Computed values

formula & case & theory & remark & result \\
\hline
S on the Si site at the (110) twin boundary in MnP-type NiSi & substitutional at a Si site 1.0 Å from the GB plane, one solute per 0.68 nm² & r2SCAN & not checked against measurements & E$_{seg}$ vs. substitutional solute in bulk NiSi (E$_{seg}$ < 0: segregation favored) -0.25 eV \\
Ni substituting for Si at the coincidence interface of Pnma NiSi(010) with two sheets of graphene & a single antisite per 1.13 nm², commensurate at 4:21 surface unit cells, relative rotation 12.6°, graphene under 2.4% and 1% strain & rev-vdW-DF2 & not checked against measurements; an idealized interface, with no sites tried inside the graphene & minimum segregation energy over all sites, relative to a substitutional site in bulk NiSi (negative if bound) -1.27 eV \\